Formula; Space group; Case; Functional; Result
tetragonal Ti8AgPdZn2; I4/mmm; -; r2SCAN meta-GGA; density of electronic states g(E) within roughly 0.4 eV on either side of the Fermi level 0.668 states/eV per atom
La3Cu; Pnma; -; DFT-LDA; density of electronic states g(E) within roughly 0.4 eV on either side of the Fermi level 1.384 states/eV per atom
E-phase TiNiSi; -; under +3.6% shear between [010] and [001]; AM05; density of electronic states g(E) within roughly 0.4 eV on either side of the Fermi level 0.541 states/eV per atom
trigonal TaWV2S8; P3m1; -; DFT-LDA; "density of electronic states g(E) within roughly 0.4 eV on either side of the Fermi level 0.513 states/eV per atom; DOS spin polarization near EF -5.52 %; maximum site-projected spin moment 0.554 Bohr magnetons"